Within CHGNet 0.3.0 (machine-learned potential), CuPt-ordered Ga<sub>0.5</sub>Al<sub>0.5</sub>As (space group R3m) (-1.5% uniaxial strain along [0001]) is found to have an E(ε) − E(0) of 0.694 meV/atom and a tension-positive uniaxial stress of -0.518 GPa.
Within LDA, Sn<sub>2</sub>Zn<sub>2</sub>Se<sub>3</sub>Te (space group P4/mmm) (remark: without LO-TO splitting) is found to have an ω<sub>max</sub>(Γ) of 154 cm-1.